Calculated properties

crystal & space group & system & theory & result \\
\hline
TiSiC$_2$ & P3m1, no. 156 & Zr at the Ti position ($\mathrm{Zr_{Ti}}$) (site 1 of 2), site fraction 1/8 & SevenNet-0 (machine-learned potential) & ΔE$_{sub}$ 0.69 eV \\
Cu3Au-type Ni$_3$Mn (111) & - & thickness t = 6.1 Å & MEAM (force field) & surface energy σ 1.56 J m⁻² \\